DFT results

At the RPBE on rescaled r²SCAN geometries level, Cl bound to the Ti vacancy in Si2Ti (No. 63) (Cl in 8-fold Si coordination) (remark: not checked against measurements) shows an interstitial Cl–vacancy binding energy without zero-point correction (positive = attractive) of 2.80 eV and a Cl–vacancy binding energy (relative to interstitial Cl, positive for attraction, with r2SCAN ZPE correction) of 2.83 eV.
According to r²SCAN+rVV10 on rescaled r²SCAN geometries, Cl trapped at a vacancy of Al in TiAl (P4/mmm) (Cl next to 4 Ti and 4 Al) (remark: not checked against measurements; run without spin, though r2SCAN would give the crystal moments) has an interstitial Cl–vacancy binding energy without zero-point correction (positive = attractive) of 3.51 eV and a Cl–vacancy binding energy (relative to interstitial Cl, positive for attraction, with r2SCAN ZPE correction) of 3.54 eV.
According to PBEsol on rescaled r²SCAN geometries, vacancy-trapped chlorine in Ag (No. 225) (Cl in 12-fold Ag coordination) (remark: not checked against measurements) has an interstitial Cl–vacancy binding energy without zero-point correction (positive = attractive) of 3.19 eV and a Cl–vacancy binding energy (relative to interstitial Cl, positive for attraction, with r2SCAN ZPE correction) of 3.21 eV.